Relaxed structures from a DFT study of an O vacancy near the interface of orthorhombic HfO2(100) on amorphous SiO2

They can include metastable forms and reference structures, such as a clean host or a free molecule. Learned potentials proposed many of the starting structures, and made any amorphous part.

A reaction's end (HHf50O173Si37, charge +1), relaxed in r2SCAN:
261
Lattice="11.2608 0 0 0.0512 11.2991 0 0 0 25.829" pbc="T T T"
O 9.652 7.987 0
O 6.672 1.118 0.12
O 2.873 6.018 0.144
O 11.162 10.254 0.055
O 4.927 7.675 0.223
O 9.268 1.916 0.286
O 0.361 6.785 0.324
O 7.229 8.871 0.27
O 2.496 10.954 0.326
O 4.827 4.146 0.416
Hf 9.093 4.123 0.958
Hf 1.114 4.996 0.996
Hf 2.375 1.832 1.114
Hf 3.542 9.29 1.075
Hf 11.243 8.59 1.193
Hf 6.775 10.722 1.23
Hf 4.611 5.885 1.287
Hf 10.396 0.632 1.441
Hf 5.864 2.823 1.364
Hf 8.194 7.389 1.389
O 8.719 10.749 1.739
O 10.892 3.677 1.843
O 6.558 6.184 1.848
O 1.852 8.445 1.883
O 7.684 3.321 2.424
O 5.308 10.042 2.373
O 0.936 1.09 2.458
O 2.028 3.351 2.461
O 9.888 7.909 2.549
O 3.168 5.543 2.619
O 8.865 5.593 2.562
O 4.142 7.863 2.637
O 6.379 1.067 2.697
O 10.967 10.207 2.67
O 0.708 6.096 2.917
O 5.292 4.014 3.018
O 7.481 8.611 2.992
O 2.993 10.72 2.97
O 9.757 1.624 3.12
Hf 4.572 0.513 3.594
Hf 0.228 2.849 3.647
Hf 7.045 5.108 3.635
Hf 2.417 7.292 3.616
Hf 9.221 9.662 3.714
Hf 7.891 1.82 4.016
Hf 3.433 4.049 4.011
Hf 10.255 6.294 4.017
Hf 5.635 8.553 3.954
Hf 1.244 10.825 3.987
O 3.479 1.958 4.437
O 10.285 4.23 4.513
O 5.79 6.492 4.459
O 1.235 8.745 4.48
O 8.03 11.059 4.492
O 0.494 1.279 5.015
O 7.253 3.569 5.047
O 9.519 8.08 5.043
O 5.031 10.314 4.995
O 2.735 5.799 5.091
O 1.663 3.531 5.209
O 8.43 5.813 5.189
O 3.909 8.048 5.226
O 10.661 10.339 5.245
O 6.145 1.3 5.3
O 9.109 2.021 5.742
O 4.64 4.24 5.715
O 0.173 6.51 5.709
O 6.905 8.789 5.673
O 2.45 11.039 5.698
Hf 2.283 1.793 6.274
Hf 9.052 4.077 6.29
Hf 4.545 6.323 6.265
Hf 0.061 8.601 6.262
Hf 6.809 10.858 6.266
Hf 10.304 0.632 6.606
Hf 1.35 5.11 6.649
Hf 8.071 7.402 6.587
Hf 3.63 9.636 6.601
Hf 5.825 2.868 6.658
O 10.886 3.947 7.148
O 6.389 6.192 7.092
O 1.903 8.514 7.113
O 8.627 10.775 7.139
O 4.101 1.723 7.167
O 0.825 1.125 7.577
O 9.858 7.923 7.619
O 5.387 10.197 7.631
O 7.603 3.419 7.701
O 3.138 5.635 7.668
O 8.738 5.66 7.81
O 4.259 7.935 7.827
O 10.985 10.171 7.798
O 6.49 1.148 7.938
O 1.976 3.37 7.906
O 0.756 6.229 8.333
O 7.489 8.516 8.322
O 9.729 1.726 8.41
O 5.228 3.928 8.416
O 3.058 10.767 8.356
Hf 4.717 0.634 8.939
Hf 0.176 2.87 8.932
Hf 6.914 5.193 8.896
Hf 2.494 7.396 8.86
Hf 9.178 9.7 8.861
Hf 1.212 10.78 9.133
Hf 10.161 6.396 9.167
Hf 7.89 1.911 9.334
Hf 3.405 4.016 9.338
Hf 5.67 8.664 9.279
O 1.197 8.722 9.632
O 5.662 6.564 9.664
O 10.259 4.322 9.8
O 8.208 11.202 9.919
O 3.5 1.941 9.959
O 0.612 1.216 10.09
O 2.709 5.811 10.232
O 9.551 8.137 10.208
O 5.119 10.425 10.231
O 10.653 10.339 10.331
O 7.26 3.697 10.386
O 8.367 5.949 10.369
O 3.858 8.161 10.502
O 6.141 1.444 10.591
O 1.583 3.526 10.595
O 6.956 8.907 10.943
O 4.618 4.278 11.039
O 11.248 6.537 10.999
O 9.1 2.189 11.132
O 2.239 10.805 11.097
Hf 4.434 6.376 11.421
Hf 0.123 8.633 11.415
Hf 2.161 1.544 11.491
Hf 8.999 4.256 11.471
Hf 6.702 10.917 11.641
Hf 9.959 0.407 11.659
Hf 1.223 5.256 11.834
Hf 8.203 7.532 11.823
Hf 5.885 3.034 12.093
O 6.353 6.328 12.133
O 1.814 8.198 12.272
Hf 3.337 9.469 12.283
O 10.81 3.976 12.482
O 8.44 11.021 12.547
O 0.285 1.473 12.598
O 3.005 5.785 12.81
O 3.471 0.992 12.922
O 9.87 8.155 12.86
O 10.977 10.283 12.905
O 8.758 5.782 12.955
O 6.085 1.25 13.102
O 4.598 7.715 13.138
O 5.17 10.339 13.051
O 1.9 3.269 13.228
O 7.458 3.777 13.196
Si 0.284 2.87 13.389
O 7.272 8.235 13.526
O 4.541 3.405 13.574
Si 6.08 7.194 13.55
Si 4.784 0.496 13.752
O 0.794 5.833 13.757
Si 10.321 9.255 13.992
Si 7.802 5.126 14.119
O 2.717 9.844 14.152
Si 2.276 6.103 14.302
Si 3.158 3.491 14.362
O 6.464 5.974 14.594
O 0.325 8.696 14.814
O 11.008 2.698 14.852
O 9.191 9.605 15.096
O 2.881 4.864 15.158
O 2.556 7.418 15.171
Si 1.897 8.903 15.162
O 4.746 0.655 15.38
O 2.838 2.324 15.446
O 8.696 4.958 15.45
O 0.401 0.294 15.942
Si 11.052 1.765 16.17
Si 4.077 1.805 16.343
O 9.495 7.346 16.402
O 5.028 3.128 16.519
O 9.501 1.56 16.579
Si 9.198 8.937 16.587
Si 9.4 5.76 16.682
O 1.822 9.512 16.684
O 10.801 5.016 17.022
Si 0.585 10.459 17.119
O 0.581 2.627 17.288
O 7.475 3.057 17.289
O 7.773 9.143 17.384
O 10.433 9.666 17.374
Si 6.015 3.556 17.725
Si 8.686 2.164 17.83
O 3.646 1.377 17.859
Si 11.072 3.81 18.084
O 6.068 5.13 18.133
O 8.612 5.557 18.063
O 0.85 0.002 18.474
O 8.067 0.937 18.668
O 9.72 3.098 18.672
Si 7.09 8.902 18.859
O 5.544 2.717 19.03
Si 7.321 5.791 18.962
O 7.28 7.361 19.25
O 5.483 9.092 19.172
Si 4.218 1.845 19.32
O 0.704 4.324 19.304
O 1.285 6.912 19.658
O 7.864 9.895 19.878
Si 8.455 0.069 19.965
Si 0.362 10.951 19.952
O 10.036 0.014 20.129
O 0.555 9.373 20.088
O 4.639 0.538 20.154
Si 1.17 5.444 20.332
O 3.275 2.677 20.373
O 7.483 5.059 20.39
O 3.098 8.741 20.397
Si 1.565 8.234 20.556
Si 4.707 8.791 20.583
O 2.639 5.13 20.91
O 1.104 0.474 21.093
O 5.093 4.367 21.162
O 7.912 0.847 21.25
O 5.205 7.431 21.316
Si 3.58 3.934 21.382
O 0.184 5.516 21.622
Si 4.693 0.174 21.725
Si 6.595 4.623 21.659
O 5.087 9.912 21.705
O 1.106 7.922 22.086
O 7.224 3.261 22.235
Si 7.232 1.671 22.414
O 3.306 0.425 22.498
Si 1.712 0.655 22.553
O 5.724 1.089 22.579
O 6.501 5.761 22.812
Si 0.463 6.602 22.798
Si 5.472 7.015 22.861
O 3.404 3.7 22.999
O 1.45 2.127 23.195
O 4.088 6.693 23.62
O 10.371 6.755 23.66
O 6.186 8.208 23.723
O 1.201 10.897 23.652
O 8.093 1.417 23.765
O 1.62 6.168 23.83
Si 2.548 2.911 24.108
H 3.957 1.064 24.509
Si 2.815 6.953 24.621
O 3.499 1.802 24.935
O 2.639 8.482 25.124
Si 10.17 6.435 25.249
Si 5.867 8.692 25.211
Si 1.141 11.083 25.244
Si 7.894 1.951 25.251
O 1.999 3.505 25.539
O 10.686 4.786 25.522
O 7.417 3.451 25.615
O 5.19 10.13 25.556
O 0.637 1.263 25.773
O 8.63 5.884 25.794

A reaction's end (HHf50O173Si37, charge +1), relaxed in r2SCAN:
261
Lattice="11.2608 0 0 0.0512 11.2991 0 0 0 25.829" pbc="T T T"
O 9.63 7.992 0.005
O 11.133 10.256 0.042
O 6.683 1.104 0.15
O 2.866 6.025 0.152
O 4.924 7.655 0.22
O 9.258 1.929 0.289
O 0.339 6.795 0.317
O 7.224 8.859 0.272
O 4.802 4.121 0.441
O 2.433 10.933 0.373
Hf 2.32 1.865 0.938
Hf 9.097 4.132 0.945
Hf 1.097 4.995 0.951
Hf 3.52 9.284 1.056
Hf 11.231 8.597 1.188
Hf 6.775 10.691 1.241
Hf 5.933 2.839 1.337
Hf 4.603 5.879 1.282
Hf 10.387 0.628 1.444
Hf 8.187 7.378 1.394
H 4.187 1.666 1.762
O 10.887 3.689 1.83
O 6.549 6.161 1.85
O 8.711 10.746 1.755
O 1.835 8.45 1.895
O 0.911 1.098 2.444
O 7.68 3.329 2.409
O 2.049 3.37 2.417
O 5.319 10.075 2.422
O 8.861 5.59 2.56
O 4.137 7.895 2.635
O 9.88 7.91 2.55
O 6.316 1.106 2.689
O 3.201 5.574 2.651
O 10.962 10.205 2.671
O 0.716 6.109 2.933
O 5.286 3.979 3.018
O 7.47 8.604 2.99
O 3.013 10.761 2.978
O 9.741 1.636 3.116
Hf 0.256 2.849 3.616
Hf 7.032 5.101 3.64
Hf 2.411 7.306 3.619
Hf 4.596 0.469 3.695
Hf 9.22 9.656 3.718
Hf 7.89 1.808 4.015
Hf 3.424 4.07 4.014
Hf 10.262 6.283 4.012
Hf 5.634 8.54 3.96
Hf 1.248 10.846 3.968
O 3.49 1.975 4.412
O 10.289 4.221 4.506
O 5.783 6.488 4.456
O 1.244 8.768 4.491
O 8.001 11.052 4.478
O 0.498 1.287 5.008
O 7.25 3.553 5.038
O 9.518 8.076 5.043
O 5.03 10.303 5.033
O 2.727 5.81 5.107
O 1.666 3.537 5.196
O 8.423 5.804 5.187
O 3.914 8.05 5.235
O 10.65 10.347 5.24
O 6.131 1.282 5.308
O 9.096 2.009 5.738
O 4.642 4.245 5.718
O 0.168 6.515 5.713
O 6.907 8.785 5.677
O 2.47 11.054 5.685
Hf 2.285 1.802 6.266
Hf 9.056 4.07 6.281
Hf 4.541 6.325 6.276
Hf 0.058 8.607 6.257
Hf 6.82 10.847 6.291
Hf 10.314 0.637 6.605
Hf 8.076 7.396 6.59
Hf 3.616 9.633 6.621
Hf 5.822 2.869 6.659
Hf 1.348 5.114 6.651
O 10.887 3.942 7.142
O 6.389 6.194 7.093
O 1.898 8.514 7.119
O 8.637 10.775 7.137
O 4.102 1.721 7.163
O 0.835 1.127 7.573
O 9.86 7.925 7.622
O 5.385 10.193 7.642
O 7.603 3.418 7.695
O 3.138 5.634 7.676
O 8.742 5.658 7.808
O 4.254 7.934 7.835
O 10.989 10.175 7.795
O 6.493 1.145 7.938
O 1.978 3.372 7.9
O 0.757 6.224 8.336
O 7.491 8.521 8.32
O 9.732 1.727 8.406
O 5.229 3.924 8.414
O 3.057 10.767 8.36
Hf 4.72 0.635 8.945
Hf 0.179 2.872 8.931
Hf 6.917 5.191 8.895
Hf 2.491 7.394 8.87
Hf 9.183 9.698 8.864
Hf 1.211 10.782 9.139
Hf 10.162 6.395 9.169
Hf 7.894 1.911 9.334
Hf 3.405 4.017 9.34
Hf 5.672 8.663 9.285
O 1.195 8.724 9.634
O 5.665 6.562 9.664
O 10.261 4.321 9.799
O 8.207 11.201 9.914
O 3.499 1.941 9.956
O 0.611 1.218 10.09
O 2.709 5.81 10.236
O 9.552 8.137 10.21
O 5.115 10.425 10.237
O 10.654 10.34 10.332
O 7.264 3.696 10.383
O 8.369 5.949 10.368
O 3.86 8.159 10.503
O 6.142 1.444 10.588
O 1.586 3.527 10.593
O 6.957 8.908 10.944
O 4.621 4.278 11.036
O 11.25 6.536 11.001
O 9.102 2.188 11.131
O 2.238 10.807 11.098
Hf 4.437 6.375 11.424
Hf 0.126 8.633 11.42
Hf 2.163 1.546 11.495
Hf 9.001 4.256 11.473
Hf 6.704 10.919 11.643
Hf 9.964 0.408 11.663
Hf 1.225 5.255 11.838
Hf 8.205 7.531 11.826
Hf 5.888 3.036 12.096
O 6.355 6.327 12.134
O 1.82 8.199 12.268
Hf 3.342 9.472 12.284
O 10.812 3.974 12.484
O 8.443 11.022 12.544
O 0.289 1.474 12.601
O 3.007 5.784 12.81
O 3.477 0.992 12.918
O 9.872 8.155 12.861
O 10.979 10.283 12.906
O 8.762 5.782 12.954
O 6.09 1.252 13.099
O 4.602 7.716 13.137
O 5.176 10.341 13.054
O 1.903 3.27 13.228
O 7.463 3.778 13.196
Si 0.287 2.87 13.395
O 7.275 8.235 13.525
O 4.542 3.408 13.57
Si 6.082 7.193 13.552
Si 4.789 0.499 13.755
O 0.798 5.834 13.758
Si 10.325 9.253 13.997
Si 7.809 5.127 14.123
O 2.72 9.846 14.147
Si 2.28 6.104 14.304
Si 3.161 3.491 14.365
O 6.468 5.973 14.594
O 0.332 8.691 14.807
O 11.012 2.697 14.857
O 9.195 9.605 15.098
O 2.884 4.865 15.158
O 2.564 7.42 15.167
Si 1.903 8.904 15.16
O 4.754 0.664 15.38
O 2.843 2.323 15.444
O 8.705 4.964 15.451
O 0.403 0.297 15.947
Si 11.05 1.766 16.179
Si 4.084 1.814 16.347
O 9.5 7.348 16.402
O 5.028 3.144 16.512
O 9.498 1.563 16.582
Si 9.205 8.939 16.594
Si 9.405 5.763 16.689
O 1.831 9.514 16.678
O 10.805 5.017 17.028
Si 0.597 10.462 17.123
O 0.578 2.629 17.296
O 7.476 3.079 17.272
O 7.781 9.148 17.388
O 10.447 9.664 17.37
Si 6.016 3.576 17.719
Si 8.674 2.176 17.825
O 3.658 1.386 17.859
Si 11.07 3.811 18.094
O 6.072 5.15 18.128
O 8.614 5.563 18.068
O 0.927 11.294 18.476
O 8.033 0.959 18.659
O 9.712 3.103 18.671
Si 7.082 8.907 18.858
O 5.55 2.737 19.022
Si 7.324 5.803 18.969
O 5.469 9.066 19.15
Si 4.24 1.843 19.323
O 0.7 4.322 19.316
O 7.301 7.373 19.26
O 1.317 6.897 19.677
Si 8.439 0.085 19.948
O 7.818 9.923 19.88
Si 0.356 10.943 19.946
O 10.071 11.283 20.046
O 4.689 0.529 20.125
O 0.556 9.363 20.078
O 3.297 2.657 20.387
O 7.478 5.067 20.395
Si 1.175 5.431 20.355
O 3.099 8.753 20.405
Si 1.571 8.234 20.56
Si 4.71 8.791 20.576
O 2.621 5.087 20.961
O 1.036 0.479 21.108
O 7.968 0.883 21.249
O 5.09 4.372 21.165
O 5.196 7.426 21.311
Si 3.589 3.903 21.419
O 0.165 5.53 21.626
Si 4.702 0.169 21.706
Si 6.59 4.628 21.664
O 5.122 9.908 21.686
O 1.104 7.931 22.091
O 7.232 3.275 22.248
O 3.286 0.381 22.402
Si 7.233 1.68 22.4
Si 1.719 0.659 22.541
O 5.736 1.095 22.535
O 6.495 5.769 22.818
Si 0.45 6.616 22.797
Si 5.461 7.018 22.856
O 3.453 3.666 23.033
O 1.471 2.132 23.171
O 4.076 6.696 23.619
O 1.204 10.894 23.644
O 10.353 6.779 23.655
O 6.167 8.216 23.724
O 8.08 1.415 23.766
O 1.598 6.184 23.842
Si 2.588 2.855 24.137
Si 2.806 6.95 24.618
O 3.384 1.771 25.034
O 2.633 8.479 25.134
Si 7.888 1.936 25.248
Si 10.144 6.451 25.238
Si 5.857 8.683 25.216
Si 1.123 11.075 25.226
O 1.879 3.573 25.483
O 10.65 4.803 25.506
O 7.391 3.438 25.626
O 5.184 10.111 25.609
O 0.585 1.26 25.753
O 8.601 5.89 25.785

A reaction's end (HHf50O173Si37, charge +1), relaxed in r2SCAN:
261
Lattice="11.2608 0 0 0.0512 11.2991 0 0 0 25.829" pbc="T T T"
O 0.697 1.227 0.025
O 9.678 7.982 0.021
O 2.922 6.023 0.135
O 5.046 7.55 0.125
O 11.237 10.227 0.113
O 6.718 1.063 0.164
O 7.299 8.861 0.21
O 9.298 1.925 0.305
O 0.397 6.8 0.294
O 4.744 4.042 0.449
O 2.554 10.849 0.496
Hf 3.606 9.046 0.836
Hf 2.483 1.931 1.012
Hf 9.079 4.138 0.953
Hf 1.107 4.986 0.954
Hf 11.246 8.562 1.245
Hf 4.635 5.805 1.293
Hf 6.768 10.655 1.25
Hf 5.891 2.783 1.369
Hf 8.194 7.379 1.379
Hf 10.432 0.631 1.461
O 6.574 6.154 1.836
O 1.894 8.47 1.841
O 8.724 10.766 1.756
O 10.874 3.722 1.854
H 2.714 10.897 2.221
O 7.692 3.343 2.438
O 2.017 3.423 2.432
O 5.243 10.135 2.405
O 0.965 1.096 2.525
O 4.188 7.862 2.543
O 3.174 5.59 2.632
O 8.868 5.609 2.563
O 9.835 7.929 2.567
O 6.413 1.106 2.717
O 10.948 10.209 2.707
O 0.699 6.198 2.924
O 7.417 8.696 2.913
O 5.286 4.048 3.002
O 9.776 1.641 3.134
O 2.941 10.76 3.162
Hf 0.249 2.88 3.625
Hf 7.037 5.128 3.643
Hf 2.422 7.347 3.586
Hf 4.659 0.614 3.662
Hf 9.172 9.684 3.707
Hf 5.594 8.609 3.934
Hf 7.921 1.854 4.021
Hf 3.416 4.087 4.012
Hf 10.251 6.314 4.022
Hf 1.091 10.902 4.107
O 5.787 6.54 4.443
O 3.475 2.006 4.478
O 10.283 4.247 4.519
O 1.199 8.77 4.488
O 8.008 11.092 4.504
O 9.495 8.106 5.042
O 4.993 10.354 5.018
O 0.43 1.352 5.088
O 7.242 3.588 5.052
O 2.713 5.843 5.088
O 1.658 3.568 5.207
O 8.416 5.834 5.191
O 3.883 8.092 5.18
O 6.107 1.327 5.287
O 10.616 10.375 5.277
O 6.896 8.826 5.644
O 4.638 4.285 5.711
O 0.136 6.527 5.735
O 2.393 11.076 5.739
O 9.073 2.042 5.772
Hf 4.529 6.363 6.247
Hf 2.27 1.838 6.3
Hf 9.048 4.106 6.295
Hf 0.043 8.61 6.272
Hf 6.795 10.884 6.276
Hf 8.05 7.428 6.581
Hf 3.603 9.671 6.606
Hf 10.275 0.677 6.662
Hf 5.812 2.906 6.663
Hf 1.339 5.141 6.651
O 6.372 6.218 7.086
O 1.889 8.529 7.111
O 4.088 1.755 7.181
O 10.877 3.964 7.161
O 8.605 10.802 7.157
O 0.818 1.153 7.617
O 9.836 7.945 7.623
O 5.371 10.223 7.635
O 7.591 3.448 7.706
O 3.131 5.663 7.662
O 8.726 5.685 7.809
O 4.247 7.964 7.804
O 10.968 10.194 7.811
O 6.476 1.177 7.93
O 1.967 3.401 7.91
O 0.747 6.251 8.341
O 7.469 8.538 8.31
O 9.715 1.755 8.432
O 5.217 3.952 8.415
O 3.046 10.784 8.366
Hf 4.706 0.656 8.946
Hf 6.905 5.219 8.896
Hf 2.486 7.416 8.86
Hf 9.161 9.715 8.871
Hf 0.175 2.896 8.951
Hf 1.197 10.805 9.146
Hf 10.15 6.414 9.171
Hf 7.869 1.936 9.342
Hf 3.399 4.039 9.345
Hf 5.655 8.685 9.277
O 1.185 8.741 9.63
O 5.646 6.586 9.659
O 10.251 4.342 9.812
O 8.186 11.223 9.917
O 3.481 1.961 9.963
O 0.587 1.237 10.115
O 2.697 5.829 10.233
O 9.543 8.152 10.21
O 5.105 10.444 10.236
O 10.637 10.355 10.339
O 7.249 3.72 10.387
O 8.356 5.968 10.369
O 3.848 8.18 10.49
O 6.124 1.466 10.584
O 1.573 3.545 10.603
O 6.951 8.924 10.932
O 4.612 4.298 11.038
O 11.238 6.552 11.006
O 9.079 2.204 11.143
O 2.222 10.825 11.099
Hf 4.423 6.396 11.421
Hf 0.12 8.649 11.419
Hf 2.148 1.562 11.505
Hf 8.989 4.272 11.478
Hf 6.701 10.933 11.635
Hf 9.957 0.425 11.67
Hf 1.209 5.27 11.845
Hf 8.198 7.551 11.827
Hf 5.875 3.052 12.096
O 6.344 6.344 12.13
O 1.817 8.211 12.261
Hf 3.335 9.492 12.278
O 10.796 3.984 12.504
O 8.436 11.028 12.546
O 0.276 1.484 12.613
O 3 5.788 12.81
O 3.469 0.99 12.917
O 9.869 8.169 12.863
O 10.978 10.295 12.91
O 8.75 5.8 12.953
O 5.176 10.347 13.045
O 6.083 1.263 13.092
O 4.592 7.731 13.13
O 1.887 3.272 13.243
O 7.449 3.795 13.196
Si 0.27 2.876 13.414
Si 6.073 7.21 13.547
O 7.264 8.254 13.522
O 4.526 3.408 13.567
Si 4.787 0.502 13.747
O 0.794 5.842 13.767
Si 10.334 9.261 14
Si 7.798 5.143 14.121
O 2.725 9.854 14.145
Si 2.28 6.104 14.306
Si 3.151 3.489 14.372
O 6.461 5.992 14.592
O 0.345 8.694 14.802
O 10.995 2.672 14.874
O 9.214 9.608 15.113
O 2.878 4.864 15.163
O 2.579 7.421 15.16
Si 1.915 8.903 15.156
O 4.755 0.657 15.372
O 2.839 2.316 15.449
O 8.705 4.966 15.438
O 0.422 0.277 15.982
Si 11.044 1.736 16.195
Si 4.088 1.803 16.34
O 9.541 7.339 16.385
O 5.03 3.135 16.491
O 9.496 1.518 16.61
Si 9.239 8.925 16.6
Si 9.425 5.755 16.671
O 1.859 9.494 16.68
O 10.814 4.991 17.012
Si 0.633 10.438 17.152
O 0.574 2.598 17.308
O 7.478 3.064 17.255
O 7.813 9.116 17.395
O 10.48 9.64 17.386
Si 6.02 3.576 17.692
Si 8.666 2.161 17.836
O 3.679 1.366 17.854
O 8.63 5.568 18.046
Si 11.068 3.791 18.089
O 6.082 5.155 18.077
O 0.999 11.23 18.522
O 8.005 0.971 18.696
O 9.703 3.1 18.668
Si 7.331 5.785 18.938
Si 7.101 8.882 18.859
O 5.547 2.759 19.005
O 5.487 9.054 19.131
Si 4.262 1.833 19.314
O 0.708 4.293 19.305
O 7.309 7.347 19.275
O 1.332 6.862 19.663
Si 8.456 0.063 19.949
O 7.835 9.901 19.88
Si 0.368 10.888 19.973
O 10.091 11.271 19.971
O 4.751 0.534 20.121
O 0.525 9.302 20.113
O 7.478 4.988 20.331
Si 1.184 5.398 20.343
O 3.298 2.627 20.374
O 3.1 8.735 20.361
Si 4.711 8.769 20.546
Si 1.585 8.194 20.553
O 2.626 5.052 20.959
O 0.998 0.377 21.198
O 5.095 4.325 21.185
O 8.039 0.816 21.293
O 5.199 7.394 21.262
Si 3.588 3.862 21.419
Si 6.618 4.562 21.621
O 0.16 5.502 21.604
Si 4.729 0.152 21.697
O 5.101 9.88 21.669
O 1.176 7.867 22.097
O 7.263 3.217 22.213
O 3.311 0.414 22.371
Si 7.277 1.628 22.418
O 5.784 1.031 22.549
Si 1.742 0.615 22.594
O 6.573 5.735 22.744
Si 0.481 6.563 22.786
Si 5.515 6.958 22.788
O 3.434 3.613 23.027
O 1.442 2.09 23.201
O 4.146 6.572 23.554
O 6.229 8.164 23.64
O 10.401 6.767 23.657
O 8.115 1.398 23.791
O 1.635 6.063 23.803
O 1.35 10.854 23.756
Si 2.567 2.827 24.148
Si 2.868 6.823 24.53
O 3.366 1.736 25.034
O 2.723 8.383 24.974
Si 5.963 8.623 25.139
Si 10.181 6.448 25.241
Si 7.915 1.915 25.277
Si 1.244 11.058 25.335
O 1.917 3.593 25.492
O 10.663 4.804 25.522
O 5.226 10.017 25.544
O 7.404 3.414 25.635
O 8.617 5.9 25.773
